Simulation summary

[r2SCAN+rVV10] CaZr2Ir2 [#139]: volume per atom = 22.2 Å³ per atom
[HSEsol] K3La2YTe6 [C2/m]: theoretical E_gap = 2.06 eV
[HSE06] K4Cu4SeS3 [Imm2], -1.2% biaxial strain in the (010) plane (remark: without LO-TO splitting): highest phonon wavenumber at q = 0 (without LO–TO splitting) = 319 cm⁻¹
[r²SCAN] La2CdO2 [#139], on the lattice of La2ZnO2 (remark: without LO-TO splitting): highest phonon wavenumber at q = 0 (without LO–TO splitting) = 402 cm⁻¹
[TPSS] NaAsTe2 [#160]: volume per atom = 29.4 Å³ per atom
[r²SCAN] LiZnN [#160]: N(E) within ~0.2 eV of E_F = 0.147 states/eV per atom
[PET-OMat-S (machine-learned potential)] WAu3 [#194]: frequency of the lowest Γ-point optical mode (negative values denote imaginary frequencies) = -44.74 cm⁻¹
[PET-MAD-S 1.6 (machine-learned potential)] Fr3AtI2Br3Cl3 [#8]: volume per atom = 38.5 Å³ per atom